Computed values

Compound; Space group; Case; Functional; Result
Sr2Au3Ag intermetallic; Cm; -; r2SCAN; shortest interatomic distance 2.760 Å
Nb2CrMn intermetallic; Fm-3m; (110) slab, film 10.8 angstroms in thickness; PBEsol; vacuum work function 4.60 eV
monoclinic BaLiO4P; -; Sb on the P site, 1 out of 6; HSE06; "computed largest energy gap near the Fermi level 5.212 eV; computed E_gap (HOMO-LUMO) 5.212 eV"
Fe2Co intermetallic; P-6m2; (11-20) slab, film 6.1 angstroms in thickness; HSEsol; total magnetic moment per atom 2.57 μB per atom